Computed values

formula; symmetry; theory; V/N [A^3/atom]
trigonal ordered SnHg1.5Zn1.5S4; P3m1; DFT (PBE); 25.7